At the HSE12s level, Ti₃Pd₅ (P4/mmm, tetragonal) (-0.8% biaxial strain in the (110) plane) (remark: doubtful: the k-mesh, or the interpolation on it, may be too coarse) shows a density of states within about 0.2 eV of the Fermi level of 0.424 states/eV per atom.

According to hybrid DFT (HSE06), Ca₃YAl₈ (P3m1, trigonal) (remark: doubtful: it includes the strain energy of another functional's geometry) has a formation energy of -0.37 eV/atom.

According to hybrid DFT (HSE06), Ac₂YTl₃Te₆ (C2/m, monoclinic) has an energy of mixing from AcTlTe2 and YTlTe2 in the R-3m structure of 8.703 meV/atom.

According to DFT-PBEsol, CrSbF₆ (R3̄, rhombohedral) (remark: doubtful: two programs disagree under PBEsol) has a volume of 15.1 Å³/atom.

According to r2SCAN+rVV10, TiTaPd₂Si₂ (Amm2, orthorhombic) (on the lattice of TiTaNi2Si2) has a density of states within about 0.2 eV of the Fermi level of 0.547 states/eV per atom.

At the DFT-PBEsol level, RbTaSICl₃ (P1, triclinic) shows a formation energy of -1.37 eV/atom.

At the DFT-PBEsol level, Sb₂AlP₂As (P3̄m1, trigonal) shows a formation energy of -0.03 eV/atom.

At the M06-HF level, CdHgS₂ (P4̄m2, tetragonal) (at 4 GPa) shows a calculated band gap of 5.90 eV.

At the PET-OMAD-S (machine-learned potential) level, Mg2YAg (F-43m) shows a longitudinal speed of sound in a polycrystal of 4.145 km/s, a transverse speed of sound in a polycrystal of 2.145 km/s and an elastic Debye temperature of 256.5 K.

At the Stillinger-Weber (force field) level, HgZn₃Se₂Te₂ (R3m, rhombohedral) (remark: without LO-TO splitting) shows a highest zone-center phonon frequency of 311 cm-1.

According to DFT-PBEsol, NaLiAl₂O₄ (R3̄m, rhombohedral) (1 + 1 superlattice) has a bulk modulus of 145 GPa.

At the hybrid DFT (HSE06) level, BaAg₂SnS₂Se₂ (C2, monoclinic) (+1% biaxial strain in the (001) plane) shows a calculated smallest direct gap of 1.764 eV, an energy relative to the unstrained cell of 0.777 meV/atom and a mean in-plane stress, positive in tension of 0.447 GPa.

At the hybrid DFT (HSE06) level, Cu₂CdSiSTe₂Se (Cm, monoclinic) (+2.4% shear strain between [100] and [010]) shows a mean distance to the nearest neighbour of 2.373 Å, a shortest distance from Cd to its first shell of neighbours of 2.659 Å and a longest distance from Cd to its first shell of neighbours of 2.788 Å.

According to hybrid DFT (HSE06), InGa₂AlP₄ (P4̄2m, tetragonal) (+1% biaxial strain in the (001) plane) has a calculated smallest direct gap of 2.099 eV.

At the mBJ level, LaMnSbO6 (P312) (-1% biaxial strain in the (10-10) plane) shows a calculated band gap of 3.47 eV.

According to DFT (LDA), HfZr₃In₂ (P3̄m1, trigonal) has a formation energy of -0.30 eV/atom.